4H-silicon carbide, F(i) defect, 4H polytype, charge +1 by PBEsol (remark: rough, as an atom is too loosely held to be harmonic) -> stretching force constant between F and C (the nearest C) 11.1 eV/Å², stretching force constant between F and Si (the nearest Si) 9.5 eV/Å², stretching force constant between F and C (the 2nd nearest C) 6.2 eV/Å², stretching force constant between F and Si (the 2nd to 3rd nearest Si) 3.2 eV/Å²